Simulation summary

compound, system, method, remark, Zn 1s BE shift (initial state only) vs. mean Zn BE of the defect-free film [eV], "initial-state contribution to the Zn 1s binding energy shift, referenced to the same atom with no defect present [eV]"
am-InGaZnO4, "Zn atom (bonded to 3 O; to 4 O without the defect; 2.65 Å from the defect) at an O vacancy (charge 0; the missing O was bonded to 1 In, 1 Ga and 1 Zn; nearest metals In at 1.6 Å, Ga at 1.6 Å, Zn at 2.7 Å, Zn at 3.1 Å and Ga at 3.4 Å)", DFT (r2SCAN), not checked against measurements; a learned potential made the glass; with the core hole its sign may differ, 0.78, 0.87